DFT results

[HSE06 hybrid DFT] BeCdHgSe3 (P3m1), (0001) in-plane biaxial strain of +0.5%: calculated band gap Eg = 1.23 eV
[DFT (PBEsol)] Ca2IrO4 (Cmce), at 8 GPa: calculated band gap Eg = 0.00 eV
[r²SCANh] y-Y2Si2O7: calculated band gap Eg = 6.84 eV
[LAK] Ru2RhAl4 (R-3m): calculated band gap Eg = 0.00 eV
[AM05] Zr2S3 (C2/m), -0.75% uniaxial strain along [100]: calculated band gap Eg = 0.00 eV
[GW (G₀W₀@r²SCAN)] MgBe2Zn3Te6 (P3m1): calculated band gap Eg = 2.80 eV
[r²SCAN0] KAg3ZrSe2S2 (Cmm2), (001) in-plane biaxial strain of +3%: calculated band gap Eg = 3.01 eV
[HSE06 hybrid DFT] PbGe4SiN8 (I-4), +1.6% uniaxial strain along [001], other dimensions held: calculated band gap Eg = 2.52 eV
[SCAN+rVV10] Hf4ZrS9Te (P3m1), (0001) in-plane biaxial strain of +0.5%: calculated band gap Eg = 0.00 eV
[HSE06 hybrid DFT] CsSr2BiO5 (Immm), using the RbSr2BiO5 cell parameters: calculated band gap Eg = 2.91 eV
[HSEsol+SOC] TaSe2 (Fmm2), (010) in-plane biaxial strain of -2%: calculated band gap Eg = 0.00 eV [expt.: unstrained TaSe2 (phase not stated): band gap = 0 eV (a metal, no gap)]
[r2SCAN meta-GGA] HfRhAgSn (F-43m): calculated band gap Eg = 0.00 eV
[DFT-LDA] Ir, (110) in-plane biaxial strain of -3%: calculated band gap Eg = 0.00 eV [expt.: unstrained Ir (fcc, Fm-3m): band gap = 0 eV (a metal, no gap)]
[HSE06+D3] Ga4S4TeSe (Cm), using the Al4S4TeSe cell parameters: calculated band gap Eg = 0.74 eV
[HSE06 hybrid DFT] CsTaSb2O8 (C2/m), using the CsTaAs2O8 cell parameters: calculated band gap Eg = 4.44 eV
[HSE03] SrTa4O11 (P6322): calculated band gap Eg = 4.75 eV
[HSE06 hybrid DFT] AlTiTaO6 (P4_2nm): calculated band gap Eg = 3.62 eV
[PBEsol+DMFT] Nb3W5 (Im-3m): calculated band gap Eg = 0.00 eV
[DFT (PBEsol)] Co3Si (Pm-3m): calculated band gap Eg = 0.00 eV [expt.: Co3Si (phase not stated): band gap = 0 eV (metallic, no gap)]
[HSE06 hybrid DFT] Na5BiO5 (C2/m), on the lattice of Ag5BiO5: calculated band gap Eg = 2.31 eV
[r2SCAN meta-GGA] L10 CoPt, (001) in-plane biaxial strain of -1.5%: calculated band gap Eg = 0.00 eV [expt.: unstrained CoPt (phase not stated): band gap = 0 eV (metallic, no gap)]
[r²SCAN-L] Ru3CuAl4 (Cmmm): calculated band gap Eg = 0.00 eV
[r²SCAN-L] TaTiCo10 (Pmmm) (remark: doubtful): calculated band gap Eg = 0.00 eV
[evGW@r²SCAN] C16H22O8 (P-1), at 3 GPa: calculated band gap Eg = 5.92 eV